α-gallium nitride, N–Sn complex (N_i–Sn_Ga), charge 0, atom: Ga with 5 N at 1.94 to 2.00 Å, 2.0 Å from the defect / r²SCAN ΔSCF (remark: such values missed their lab check, which had only other elements) / core-level Ga 2p binding-energy shift (relative to the perfect crystal): -0.33 eV / initial-state part of the Ga 2p shift (relative to the perfect crystal): -0.38 eV / final-state (screening) part of the Ga 2p shift (relative to the perfect crystal): 0.05 eV
[Cr(H2O)6]^3+ + HO2^- <=> [Cr(HO2)(H2O)5]^2+ + H2O (aqueous), ligand, in any protonation state: peroxide / ωB97M-V/SMD//B3LYP-D4 with 12 explicit outer waters (remark: this method missed its lab check; the method's mean absolute error on like measurements is 1.8 log units) / log10 of the binding constant at 25 °C: 8.4 / standard Gibbs energy of reaction at 25 °C: -47.8 kJ/mol